Q: What does r2SCAN molecular dynamics give for one impact of a neutral 50 eV Ar atom on clean monoclinic HfO2(-111) surface (θ = 30°, impact parameters 1.97 Å to O at 1.0 Å below the top and 0.48 Å to Hf at 1.5 Å below the top, T = 0 K, snapshot at maximum force on the projectile) (remark: one trajectory, not a mean)?
A: The force on the projectile is 124.4 eV/Å, the distance from the projectile to the nearest Hf atom is 1.42 Å, the depth of the projectile (below the host's highest atom, negative above it) is 0.11 Å and the kinetic energy of the projectile is 9.46 eV.